Simulation summary

| compound | symmetry | system | functional | result | expt. |
|---|---|---|---|---|---|
| ordered W0.5Mo0.5O3 | Pm | fluorine at the oxygen position (site 2 of 6), 1 in every 24, with +3% equibiaxial strain parallel to (001) in the ordered crystal's frame | rVV10 | lattice parameter along the a axis 3.992 Å; lattice parameter b 3.858 Å; lattice constant c 7.074 Å; average distance from the dopant site to its nearest neighbor 2.154 Å; ΔV_atom/V_atom 0.457 % | - |
| CoCu | - | (11-20) film, about 7 Å thick | PBEsol | lattice parameter along the a axis 4.169 Å; lattice parameter b 4.249 Å; average distance from each atom to its closest neighbor 2.362 Å; distance between the outermost atomic planes 6.146 Å | - |
| zinc-blende TaC | - | - | PBE | lattice parameter along the a axis 4.829 Å | - |
| Cd2MgS3 | P3m1 | - | PBEsol | lattice parameter along the a axis 4.086 Å; lattice constant c 9.976 Å; mass per unit volume 3.975 g cm⁻³; average distance from each atom to its closest neighbor 2.485 Å; shortest interatomic distance d_min 2.444 Å | - |
| sphalerite (ZnS) | - | - | PBEsol | lattice parameter along the a axis 5.357 Å; mass per unit volume 4.211 g cm⁻³; average distance from each atom to its closest neighbor 2.320 Å; mean bond length at the Zn site for 4-fold coordination 2.320 Å | a = 5.4 Å (sphalerite 3C, cubic cell), density 4 g/cm³ (sphalerite, 298 K) |
| Ge3Si | Cm | - | LDA | lattice parameter along the a axis 6.807 Å; lattice parameter b 3.930 Å; lattice constant c 6.806 Å; mass per unit volume 4.759 g cm⁻³; average distance from each atom to its closest neighbor 2.393 Å; mean bond length at the Si site for 4-fold coordination 2.392 Å | - |
| TiTaGeSi3 | C2 | - | PBE | lattice parameter along the a axis 4.873 Å; lattice parameter b 8.431 Å; lattice constant c 4.973 Å; mass per unit volume 7.177 g cm⁻³; average distance from each atom to its closest neighbor 2.570 Å; interaxial angle β in the conventional cell 119.1 degrees | - |
| Ba2LaTaO6 | C2/m | - | PBEsol | lattice parameter along the a axis 10.44 Å; lattice parameter b 6.046 Å; lattice constant c 6.132 Å; mass per unit volume 7.237 g cm⁻³; average distance from each atom to its closest neighbor 2.169 Å; interaxial angle β in the conventional cell 125.1 degrees | - |
| CaC2-II | C2/c | nitrogen at the carbon position, 25% N substitution | r²SCAN | lattice parameter along the a axis 6.559 Å; lattice parameter b 4.100 Å; lattice constant c 7.103 Å; average distance from the dopant site to its nearest neighbor 1.218 Å; ΔV_atom/V_atom -6.023 % | - |
| ordered Si0.5Ge0.5 | P6_3/mmc | - | PBEsol | lattice parameter along the a axis 3.925 Å; lattice constant c 12.83 Å; mass per unit volume 3.908 g cm⁻³; average distance from each atom to its closest neighbor 2.373 Å; d_min (non-H atoms only) 2.343 Å | - |
| alpha-Ge3N4 | - | - | r²SCAN | lattice parameter along the a axis 8.224 Å; lattice constant c 5.946 Å | a = 8.196, c = 5.93 Å (α) |
| rock-salt PbSe | - | - | PBEsol | lattice parameter along the a axis 6.104 Å | a = 6.122 Å (cubic) |
| Be2TaVB2 | P-6m2 | - | PBEsol | lattice parameter along the a axis 3.204 Å; lattice constant c 6.150 Å | - |
| ordered PdGe0.5Si0.5 | Pmc2_1 | - | PBEsol | lattice parameter along the a axis 3.515 Å; lattice parameter b 6.157 Å; lattice constant c 5.622 Å; mass per unit volume 8.560 g cm⁻³; average distance from each atom to its closest neighbor 2.453 Å; shortest interatomic distance d_min 2.420 Å | - |
| PdNi | P-3m1 | - | PBEsol | lattice parameter along the a axis 2.646 Å; lattice constant c 8.401 Å; mass per unit volume 10.77 g cm⁻³; average distance from each atom to its closest neighbor 2.499 Å; shortest interatomic distance d_min 2.402 Å | - |
| AuBeSb | Cmc21 | - | PBEsol | lattice parameter along the a axis 4.344 Å; lattice parameter b 7.528 Å; lattice constant c 7.192 Å | - |
| IrCuAl2 | P4/mmm | zinc at the aluminum position, 12.5% Zn substitution | r²SCAN | lattice parameter along the a axis 2.977 Å; lattice constant c 5.941 Å; mean dopant-site bond length (CN = 8) 2.605 Å; ΔV_atom/V_atom -0.091 % | - |
| C15 Laves phase BaPd2 | Fd-3m | platinum at the palladium position, 1/16 substitution | r²SCAN | lattice parameter along the a axis 8.017 Å; mean dopant-site bond length (CN = 6) 2.822 Å; ΔV_atom/V_atom -0.078 % | - |
| TaNbC2 | C2/m | - | PBEsol | lattice parameter along the a axis 13.68 Å; lattice parameter b 3.147 Å; lattice constant c 6.284 Å; mass per unit volume 11.27 g cm⁻³; average distance from each atom to its closest neighbor 2.210 Å; interaxial angle β in the conventional cell 103.3 degrees | - |
| TiSSe | - | 2D sheet | PBE | lattice parameter along the a axis 3.478 Å; distance between the outermost atomic planes 2.960 Å | - |
| ordered In0.5Al0.5Sb | P-4m2 | sulfur at the antimony position, 1/16 substitution | PBE | lattice parameter along the a axis 4.513 Å; lattice constant c 6.455 Å; mean dopant-site bond length (CN = 4) 2.648 Å; ΔV_atom/V_atom -0.737 % | - |
| LaRu2Al2B | P4/mmm | cobalt at the ruthenium position, 1/8 substitution | PBEsol | lattice parameter along the a axis 4.151 Å; lattice constant c 5.648 Å; mean dopant-site bond length (CN = 2) 2.022 Å; ΔV_atom/V_atom -1.188 % | - |
| Au2P3 | C2/m | silver at the gold position (2-fold site), 1/12 substitution | r²SCAN | lattice parameter along the a axis 5.917 Å; lattice parameter b 14.43 Å; lattice constant c 4.721 Å; mean dopant-site bond length (CN = 2) 2.397 Å; ΔV_atom/V_atom 0.064 % | - |
| PbSi3Ge4 | Pm | bismuth at the silicon position (next to 2 Ge, 1 Pb and 1 Si), 16.7% Bi substitution | PBE | lattice parameter along the a axis 7.298 Å; lattice parameter b 4.168 Å; lattice constant c 7.228 Å; mean dopant-site bond length (CN = 4) 2.813 Å; ΔV_atom/V_atom 5.321 % | - |